Calculated properties

formula & case & method & remark & result \\
\hline
a-InGaZnO$_{4}$ (cooling rate 270 K/ps) & In atom (with a share of the trapped electrons; neighbours O at 2.16, 2.19 and 2.19 Å; nearest metal In at 2.85 Å; 2.6 Å from the defect) at interstitial H (charge -1; as a hydroxyl; nearest metals Ga at 2.2 Å, In at 2.6 Å, In at 2.6 Å, Zn at 2.9 Å and In at 3.4 Å) & HSE06 on r2SCAN geometries & such values missed their lab check, which had only other elements; a learned potential made the glass; it may ionize in a larger cell; metals trap two of the electrons, and in HSE06 such forms are almost never as stable as charge +1 & indium-115 quadrupolar coupling C_Q 272 MHz; EFG tensor asymmetry 0.57 \\
the reaction CH3NH2* → CH2NH2* + H* on Co/Si-terminated CoSi2(110) & - & harmonic transition-state theory on rev-vdW-DF2 & this method missed its lab check on barriers & log10 of the forward rate constant in s⁻¹ at 200 °C 1.1; log10 of the forward rate constant in s⁻¹ at 300 °C 3.0; log10 of the forward rate constant in s⁻¹ at 400 °C 4.3; log10 of the reverse rate constant in s⁻¹ at 300 °C, per site at unit coverages 3.9; log10 of the fraction of gas-phase collisions with the surface that lead to reaction at 300 °C -3.9 \\
the gas-phase reaction MoO2Br2 + SiH3NHSiH3 → MoO(N(SiH3)2)(OH)Br2 & second reactant: a molecular model of an imide bridge; surface modeled: silicon nitride & ωB97X-D3(BJ) & - & S(products) − S(reactants) at 298 K and 1 bar -180.8 J/(mol K); zero-point energy difference (products minus reactants) 3.5 kJ/mol \\
the gas-phase reaction ScCp2(OiPr) → ScCp2 + OiPr & - & a collision-limit estimate on ωB97M-V//PBE0-D3(BJ) & not checked against measurements; unsure, as CCSD(T) disagrees & upper bound on log10(k∞/s⁻¹) at 200 °C -28.3; upper bound on log10(k∞/s⁻¹) at 300 °C -19.9; upper bound on log10(k∞/s⁻¹) at 400 °C -13.9 \\